{"compound": "TaSn3S7Se", "space_group": "P3m1", "method": "r2SCAN+D3(BJ)", "electronic DOS in a window of about ±0.4 eV centered on the Fermi energy [states/eV per atom]": 0.182}
{"compound": "Co2AuSi4", "space_group": "R-3m", "system": "Li dopant on an Au site, sublattice concentration 1/4", "method": "vdW-DF3-opt2", "electronic DOS in a window of about ±0.4 eV centered on the Fermi energy [states/eV per atom]": 0.387}